Simulation summary

Calculations on monoclinic Tl3La2BiS6 in C2/m, #12 with r²SCAN+rVV10 shifted to the HSE06 gap yield a refractive index at 589 nm (at 47° from c) of 3.14, a refractive index at 589 nm (along b) of 3.14 and a refractive index at 589 nm (at 29° from a) of 3.18.
With HSE06, we obtain for monoclinic CsRb2UCl6 in P2_1/c, #14 a calculated band gap of 2.88 eV.
Calculations on monoclinic Cu3Fe(PO4)4 in Pm, #6 with HSE06 yield a calculated band gap of 1.20 eV.
With r²SCAN, we obtain for Fe2Al3 in I4/mmm a log moment slope with log volume of 4.22 and a hydrostatic bulk modulus of 123 GPa.
Calculations on monoclinic TlBaZnBr5 in C2/c, #15 with r²SCAN+rVV10 yield an electrons per atom (filled shells, Tl 6s) of 2.0, a band centre from the valence band top (filled shells, Tl 6s) of -3.10 eV, an electrons per atom (filled shells, Tl 6p) of 0.7, an electrons per atom (filled shells, Ba 5p) of 6.0, a band centre from the valence band top (filled shells, Ba 5p) of -11.23 eV and an electrons per atom (filled shells, Zn 3d) of 10.
Calculations on trigonal Sr2RuZn6 in P-3m1, #164 with r²SCAN yield a permittivity at 633 nm (ε1) of -6.0 and a permittivity at 633 nm (ε2) of 20.
Calculations on tetragonal Hf2FeIr2CuGa2 in P-4m2, #115 with r²SCAN yield a field gradient Vzz (Cu) of -0.16 ×10²¹ V/m², a field gradient's asymmetry (Cu) of 0.00, a quadrupole coupling size (Cu) of 0.836 MHz, a highest NQR line (Cu) of 0.418 MHz, a field gradient Vzz (Ga) of -1.19 ×10²¹ V/m² and a field gradient's asymmetry (Ga) of 0.63.
Calculations on rhombohedral PbCdS2 in R-3m, #166 with r²SCAN shifted to the HSE06 gap yield a calculated onset above band gap of 0.51 eV, an onset of direct absorption at 10 per μm of 2.62 eV, a direct absorption at 589 nm of 1.1 per μm and an efficiency of an ideal solar cell 0.5 μm thick by direct absorption of 16.5 %.